{"compound": "AuLu", "space_group": "Cmcm", "method": "PBE", "shear modulus μ [GPa]": 20.2, "Young modulus [GPa]": 56}
{"compound": "Pb2Rh", "space_group": "Fddd", "method": "r2SCAN", "shear modulus μ [GPa]": 27, "Young modulus [GPa]": 73}
{"compound": "Ir4EuLa", "space_group": "F-43m", "method": "r2SCAN", "shear modulus μ [GPa]": 55, "Young modulus [GPa]": 149}
{"compound": "Hf4AsTe3", "space_group": "P-6m2", "method": "r2SCAN", "shear modulus μ [GPa]": 73, "Young modulus [GPa]": 180}
{"compound": "Be2Ta2Ti", "space_group": "P4/mbm", "method": "r2SCAN", "shear modulus μ [GPa]": 95.6, "Young modulus [GPa]": 241}
{"compound": "Na2BrCl3", "space_group": "C2/m", "method": "r2SCAN", "shear modulus μ [GPa]": 6.5, "Young modulus [GPa]": 17}
{"compound": "BaP3", "space_group": "C2/m", "method": "r2SCAN", "shear modulus μ [GPa]": 26, "Young modulus [GPa]": 66}
{"compound": "CuYSb2", "space_group": "P4/nmm", "method": "r2SCAN", "shear modulus μ [GPa]": 28, "Young modulus [GPa]": 74}
{"compound": "AuNa5Sb2", "space_group": "R-3m", "method": "r2SCAN+rVV10", "shear modulus μ [GPa]": 8, "Young modulus [GPa]": 23}
{"compound": "SnMn2KO6", "space_group": "Ama2", "method": "r2SCAN+rVV10", "shear modulus μ [GPa]": 32, "Young modulus [GPa]": 81}
{"compound": "AuBaP", "space_group": "P6_3/mmc", "method": "r2SCAN+rVV10", "shear modulus μ [GPa]": 39, "Young modulus [GPa]": 99}
{"compound": "Cr3Ni", "space_group": "Pm-3m", "system": "no spin", "method": "r2SCAN", "shear modulus μ [GPa]": 76, "Young modulus [GPa]": 208}
{"compound": "MgNaSb", "space_group": "P4/nmm", "method": "r2SCAN", "shear modulus μ [GPa]": 18, "Young modulus [GPa]": 45}
{"compound": "Ni4Co3Tm3B2", "space_group": "R3m", "method": "PBE", "shear modulus μ [GPa]": 76.4, "Young modulus [GPa]": 196}
{"compound": "Al2Mg3Y3Si", "space_group": "P-6", "method": "r2SCAN", "shear modulus μ [GPa]": 47, "Young modulus [GPa]": 113}
{"compound": "FeCoAs", "space_group": "P-62m", "method": "r2SCAN", "shear modulus μ [GPa]": 74, "Young modulus [GPa]": 193}
{"compound": "Al2NiLi", "space_group": "Cmcm", "method": "r2SCAN", "shear modulus μ [GPa]": 22, "Young modulus [GPa]": 61}
{"compound": "V2BC", "space_group": "Cmcm", "method": "r2SCAN", "shear modulus μ [GPa]": 193.7, "Young modulus [GPa]": 473}
{"compound": "V2ZrB6", "space_group": "P6/mmm", "method": "PBE", "shear modulus μ [GPa]": 234, "Young modulus [GPa]": 543}
{"compound": "GaPd2La", "space_group": "Cmcm", "method": "PBE", "shear modulus μ [GPa]": 26, "Young modulus [GPa]": 71}
{"compound": "SnNiTh", "space_group": "Pnma", "method": "r2SCAN", "shear modulus μ [GPa]": 45, "Young modulus [GPa]": 116}
{"compound": "ZrCuCsS3", "space_group": "Cmcm", "method": "r2SCAN", "shear modulus μ [GPa]": 29, "Young modulus [GPa]": 71}
{"compound": "TlHgO", "space_group": "C2/m", "method": "r2SCAN+rVV10", "shear modulus μ [GPa]": 11, "Young modulus [GPa]": 29}
{"compound": "WLi4O5", "space_group": "P-1", "method": "r2SCAN", "shear modulus μ [GPa]": 61.4, "Young modulus [GPa]": 151}
{"compound": "CoCr5B4", "space_group": "P4/m", "system": "spin-paired calculation", "method": "PBE", "shear modulus μ [GPa]": 189, "Young modulus [GPa]": 469}
{"compound": "Sn4ReSc", "space_group": "I4/mcm", "method": "r2SCAN", "shear modulus μ [GPa]": 67, "Young modulus [GPa]": 164}
{"compound": "Au2SrO4", "space_group": "I4_1/a", "method": "r2SCAN+rVV10", "shear modulus μ [GPa]": 46, "Young modulus [GPa]": 121}
{"compound": "Ir3OsRu4", "space_group": "Cmmm", "method": "PBE", "shear modulus μ [GPa]": 229, "Young modulus [GPa]": 559}
{"compound": "Rh6Lu2B", "space_group": "Fm-3m", "method": "r2SCAN", "shear modulus μ [GPa]": 93, "Young modulus [GPa]": 241}
{"compound": "NaOH", "space_group": "P63/m", "method": "PBE", "shear modulus μ [GPa]": 3.6, "Young modulus [GPa]": 10}
{"compound": "Pb3Br2ClF3", "space_group": "Cmme", "system": "no spin", "method": "r2SCAN", "shear modulus μ [GPa]": 18, "Young modulus [GPa]": 47}
{"compound": "CoMnO4H", "space_group": "P2_1", "method": "r2SCAN", "shear modulus μ [GPa]": 146, "Young modulus [GPa]": 357}